| compound | symmetry | case | experiment | method | remark | E_vac − E_VBM [eV] |
|---|---|---|---|---|---|---|
| orthorhombic strontium phosphide (Sr3P4) | Fdd2 | (010) surface plane, 12.9-Å-thick slab | - | optB88-vdW | - | 3.47 |
| cubic cesium chloride (CsCl) | Pm-3m | (110) surface plane, 14.0-Å-thick slab | CsCl (Pm-3m): ionisation energy = 7.71 eV (photoelectric threshold) | DFT (PBE) | - | 5.44 |
| orthorhombic niobium oxide (Nb2O5) | Pmmn | (010) surface plane, 19.3-Å-thick slab | Nb2O5 (phase not stated): ionisation energy = 7.79 eV | HSE06@PBE | - | 6.96 |
| orthorhombic indium gallium aluminum phosphide (InGaAlP3) | Imm2 | (010) surface plane, 6.0-Å-thick slab | - | DFT (PBEsol) | - | 5.37 |
| tetragonal titanium sulfide (TiS2) | I-42d | (110) surface plane, 9.6-Å-thick slab | - | DFT (PBE) | doubtful: the cells may differ in a second way, such as a distortion that only some of them made, so their differences needn't come from the stated change | 6.57 |
| CsCl-type CsBr(110) | - | 12.0-Å-thick slab | CsBr (Pm-3m): ionisation energy = 7.29 eV (photoelectric threshold) | SCAN | - | 5.47 |
| orthorhombic As1 Nb1 P1 Ta1(010) | Imm2 | 3.4-Å-thick slab | - | DFT (PBE) | - | 4.86 |
| rhombohedral Bi2 Se1 Te2 | R3m | two-dimensional (2D) nanosheet, 2-layer-thick film | - | HSE06@PBE | doubtful | 5.85 |
| InGa5P3As3 | P31m | (10-10) surface, 18.1 Å film | - | DFT (r2SCAN) | - | 5.20 |
| Al1 Ga3 S2 Se2 | - | two-dimensional (2D) nanosheet | - | DFT (PBEsol) | doubtful | 5.82 |
| wurtzite CdTe | P63mc | (11-20) surface, 9.2 Å film | CdTe (phase not stated): ionisation energy = 5.78 eV (photothreshold) | DFT (LDA) | - | 5.55 |
| monoclinic sodium zinc sulfide (Na2Zn2S3) | P21/c | (010) surface plane, 3.5-Å-thick slab | - | DFT (PBEsol) | - | 4.77 |
| rock-salt MgSe | Fm-3m | (001) surface, 5.4 Å film | - | DFT (PBE) | - | 5.71 |
| MgZnTe2 | R3m | (11-20) surface, 8.8 Å film | - | MS2 | - | 5.70 |
| Mg4ZnO5 | - | (100) film, about 13 Å thick ({211} on the underlying cubic axes) | - | HSE06@PBE | - | 5.66 |
| Zn2SO | Cm | (010) surface, 5.2 Å film | - | DFT (PBEsol) | - | 6.19 |
| tin lead oxide (SnPbO2) | - | two-dimensional (2D) nanosheet | - | DFT (PBEsol) | - | 4.71 |
| zinc-blende BeS(110) | - | 5.2-Å-thick slab | - | DFT (PBEsol) | - | 6.49 |
| Bi3SbTe4Se2 | - | sheet | - | hybrid DFT (HSE06) | - | 5.67 |
| ferroelectric LiNbO3(11-20) | - | 10.4-Å-thick slab | - | DFT (PBE) | - | 6.66 |
| trigonal calcium zinc arsenide (CaZn2As2) | P-3m1 | (10-11) surface plane, 9.7-Å-thick slab | - | DFT (PBE) | - | 4.65 |
| tetragonal magnesium zinc oxide (Mg3ZnO4) | P4/mmm | (110) surface plane, 4.2-Å-thick slab | - | HSEsol | - | 5.84 |
| Cs2KRbS6 | Cm | (010) surface, 11.4 Å film | - | DFT (PBEsol) | - | 4.49 |
| orthorhombic Ge1 Sc2 Se2 Te2(100) | Imm2 | 8.4-Å-thick slab | - | DFT (PBEsol) | - | 4.55 |